Computed values

2-MnP₄ by HSE06 → calculated band gap 1.64 eV [experiment: MnP4 (monoclinic 8-layer (8L), C2/c): band gap = 0.28 eV (single crystal, thermal gap, twice the resistivity activation energy, resistivity vs temperature)]